{"formula": "t-HfO2 (101) slab in vacuum (P42/nmc, 5 cation layers)", "case": "H2O adsorbed on both surfaces at 2 per 45 Å² each, indexed to lattice parameters 3.6, 3.6 and 5.2 Å", "xc": "r²SCAN+rVV10", "remark": "not checked against measurements; it may have no barrier to the lower form; only metastable", "surface stress along the 7.13 Å cell edge (tensile positive) [N/m]": -0.15, "surface stress τ transverse to the 7.13 Å unit-cell edge (τ > 0 tensile) [N/m]": -1.00, "absolute off-diagonal component of the surface stress tensor, with one axis along the 7.13 Å cell edge [N/m]": 0.92}